Calculated properties

VSnS4 (P2/c), sheet, 2 layers by HSE06+D3(BJ) => net magnetization 0.2 μ_B/atom
MnGe2 (I4/mcm, no. 140) by DFT (PBEsol) => net magnetization 0.5 μ_B/atom
FeCo4Ni7 (P-1, no. 2) by BEEF-vdW => net magnetization 1.1 μ_B/atom
(010) Ti2VSi2Ge surface (Cmmm, no. 65), film thickness 6.4 Å by r2SCAN+rVV10 (remark: doubtful) => net magnetization 0.1 μ_B/atom
(001) iron orthovanadate-IV surface, film thickness 9.5 Å by HSE06 hybrid DFT (remark: not the ground state) => net magnetization 0.8 μ_B/atom
(10-10) CoIn surface (P6/mmm, no. 191), film thickness 10.4 Å by HSE06 hybrid DFT => net magnetization 0.9 μ_B/atom
Fe5As4 (Imm2, no. 44) by DFT (PBEsol) => net magnetization 0.6 μ_B/atom
Mg2MnPd3 (P-3m1, no. 164) by HSE06 hybrid DFT (remark: not the ground state) => net magnetization 0.8 μ_B/atom